When Os on Al's site in alpha-Al2O3 (space group R-3c) (charge +1, spin 1, about C1 symmetry, nucleus: O with 3 Al at 1.87 to 2.04 Å and 1 Os at 1.94 Å, 1.94 Å from the atom with the most spin) is calculated with r²SCAN on HSE06 geometries (remark: not fully relaxed; the sign means little, as η is near 1), the e²qQ/h for ¹⁷O is -3.17 MHz.
We ran r²SCAN on HSE06 geometries on Ba on Hf's site next to W on Hf's site in monoclinic HfO2 (space group P21/c) (charge +1, spin 1/2, about C1 symmetry, nucleus: O with 3 Hf at 2.01 to 2.88 Å, 1 O at 2.03 Å and 1 Ba at 2.45 Å, 2.03 Å from the atom with the most spin) (remark: a lower, rearranged state exists) and found that its e²qQ/h for ¹⁷O is -5.51 MHz and its net unpaired spin inside the atomic Voronoi polyhedron is 0.405 electrons.